First-principles data

DFT (PBEsol) gives Ti2Ag [I4/mmm, No. 139] ((001) in-plane biaxial strain of +1%) an atomic volume of 16.7 Å³ per atom.
PW91 predicts that W2CoAl5 [P4/mmm, No. 123] (+0.5% uniaxial strain parallel to [100]) has a total magnetic moment per atom of 0.20 μB/atom.
HSE06@PBE predicts that Al3InP4 [Amm2, No. 38] (+0.75% uniaxial strain parallel to [100]) has a calculated minimum direct band gap of 2.233 eV.
DFT-LDA gives CdZnSnO4 [Imma, No. 74] (-4.5% uniaxial strain parallel to [100]) a calculated minimum direct band gap of 0.510 eV.